Calculated properties

Within HSE06 on r²SCAN+rVV10 geometries, a vacuum-separated HfO2 (001) slab containing 2 cation planes and constructed from the tetragonal structure (space group P42/nmc) (2 O removed from each face of the 25 Å² slab cell with 2 F added for each one, indexed using cell edges of 3.6, 3.6 and 5.2 Å) (remark: not checked against measurements) is found to have an energy of the uncleaved crystal above the bulk monoclinic phase (space group P21/c) of 154.7 meV per cation.